With r2SCAN+rVV10 shifted to the HSE06 gap, we obtain for C₁₆H₁₄O₄S₂ (space group P1̄) a refractive index at long wavelengths of 1.84, an electronic permittivity of 3.39, a refractive index at 589 nm of 1.91, a birefringence at long wavelengths of 0.275, a birefringence at 589 nm of 0.320 and a Abbe number of 16.

Calculations on barium digermanide (BaGe₂) (space group Pnma) with r2SCAN shifted to the HSE06 gap yield a refractive index at long wavelengths of 3.62, an electronic permittivity of 13.1, a refractive index at 589 nm of 4.59, a birefringence at long wavelengths of 0.071, a birefringence at 589 nm of 0.496 and an onset of direct absorption at 1 per μm of 1.16 eV.